| Compound | Symmetry | Method | Result |
|---|---|---|---|
| rhombohedral IrInMg2O6 | R3 | r2SCAN and HSE06 | elastic modulus c15 -1.6 GPa |
| monoclinic Ba2TeSe5 | Cm | r2SCAN+rVV10 and r2SCAN | elastic modulus c11 51.6 GPa; elastic modulus c12 22.8 GPa; elastic modulus c13 22.4 GPa; elastic modulus c22 74.0 GPa; elastic modulus c23 21.2 GPa; elastic modulus c33 48.4 GPa |
| monoclinic Fe2BaSe3 | Pm | r2SCAN+rVV10 and PBEsol+U | elastic modulus c11 47.6 GPa; elastic modulus c12 25.2 GPa; elastic modulus c13 23.5 GPa; elastic modulus c22 89.9 GPa; elastic modulus c23 34.4 GPa; elastic modulus c33 57.9 GPa |
| SbO(AsO4) | P212121 | r2SCAN | elastic modulus c11 157 GPa; elastic modulus c12 41.0 GPa; elastic modulus c13 50.8 GPa; elastic modulus c22 76.3 GPa; elastic modulus c23 53.3 GPa; elastic modulus c33 105 GPa |